DFT results

r2SCAN predicts that rock-salt TiN [Fm-3m] has a shear modulus of 203 GPa and a Young's modulus of 495 GPa. In experiments on TiN (Fm-3m), the shear modulus is 173 GPa (Brillouin scattering) and the Young's modulus is 343 GPa.
GW (G0W0 from HSE06) gives BiGaSe3 [No. 11] a calculated band gap of 1.28 eV.
a photovoltaic cell's simulation (drift-diffusion, with HSE06's gap and AMSET on r2SCAN's bands) gives AuInSe2 [No. 43] (light: 520, lifetime: 1, gap: HSE06, bands: semilocal) a cell efficiency under the laser at 520 nm of 46.4 %, an open-circuit voltage under the laser at 520 nm of 1.45 V, a short-circuit current per watt under the laser at 520 nm of 405 mA/W and a fill factor under the laser at 520 nm of 79 %.
r2SCAN predicts that the (1 0 0) Hf5ZrC4 surface [No. 12] has a surface energy of 1.69 J/m2.
r2SCAN gives Cu5S4 [No. 121] a magnetic moment of 0.00 μB/atom.
r2SCAN predicts that the (2 1 1) LiCuIn2Se4 surface [No. 82] has a surface energy of 0.57 J/m2.
HSE06 predicts that K2NiF4-type Ba2ZrO4 has a calculated band gap of 4.60 eV.
r2SCAN gives FeTh2N3 [No. 71] a formation energy of -1.44 eV/atom.
a test of r2SCAN+U's magnetic order (no splitting calculated) predicts that Bi2VO5 [No. 40] (remark: not an altermagnet) has a mean altermagnetic splitting in HSE06 of 0.000 eV.
r2SCAN predicts that MnNi5 [No. 65] has a magnetic moment of 1.17 μB/atom.
G0W0 with the Bethe-Salpeter equation (from r2SCAN) gives La2WO6 [No. 121] (remark: estimated for the indirect exciton, with the direct one at 5.34 eV) a calculated optical gap by G0W0 and the Bethe-Salpeter equation of 5.18 eV.
PBEsol predicts that Nb5Pd4P4 [No. 87] has a shear modulus of 84 GPa and a Young's modulus of 224 GPa.
r2SCAN predicts that CaAg2Te2 [No. 164] has a bulk modulus of 46 GPa.
r2SCAN+rVV10 gives InSiTe3 [No. 162] a density of 5.58 g/cm³, an energy above competing phases of -40 meV/atom and a cohesive energy of 3.29 eV/atom.
r2SCAN gives the (1 1 0) TiAl2Si surface [No. 139] a surface energy of 1.49 J/m2.
r2SCAN gives η′-Cu6Sn5 a formation energy of 0.02 eV/atom. Experiment gives Cu6Sn5 (C2/c) a formation enthalpy of -77.4 kJ/mol (η', 298 K).
diffusion Monte Carlo on cohesion (with LDA's fixed nodes) gives CaAl12O19 [No. 194] a cohesive energy by diffusion Monte Carlo of 6.42 eV per atom.
r2SCAN predicts that the (1 1 -2) FeCo4Ga surface [No. 12] has a work function of 4.73 eV.
diffusion Monte Carlo on cohesion (with LDA's fixed nodes, against r2SCAN) gives Mg2SiO4 [P-3m1] a correction by diffusion Monte Carlo to the cohesive energy of -0.01 eV per atom.
r2SCAN+rVV10 gives BiInO2 [No. 194] a volume of 16.6 Å³/atom.
r2SCAN+U predicts that SrTi2O5 [No. 63] has a shear modulus of 58 GPa and a Young's modulus of 155 GPa.
r2SCAN+DMFT at 600 K with a fixed double counting, paramagnetic predicts that TiTa2C3 [Immm] has a paramagnet's gap by DMFT of 0.0 eV, a mass enhancement by DMFT of 1.04, an electronic heat capacity coefficient γ by DMFT, per formula unit of 4.1 mJ/(mol K²), a largest instantaneous local moment along one axis by DMFT of 1.48 μB and a paramagnet's largest lasting local moment along one axis by DMFT of 0.05 μB.
r2SCAN+rVV10 gives Mg2Al2SiO5(OH)4 [P21] a density of 2.76 g/cm³, an energy above competing phases of -13 meV/atom and a cohesive energy of 5.38 eV/atom. As measured, Mg2Al2SiO5(OH)4 (amesite) has a density of 2.8 g/cm³ (specific gravity).
r2SCAN predicts that CeThN2 [R-3m] (no spin) has a formation energy of -1.72 eV/atom.